Calculated properties

crystal & space group & theory & formation energy [eV per atom] & observed \\
\hline
TiAl$_3$ & I4/mmm & DFT (r2SCAN) & -0.44 & TiAl3 (DO22, I4/mmm): formation enthalpy = -146.4 kJ/mol (298 K) \\
fluorite-type SrCl$_2$ & Fm$\bar{3}$m & DFT (r2SCAN) & -2.85 & formation enthalpy = -828 kJ/mol (standard enthalpy, from Born-Haber cycle data) \\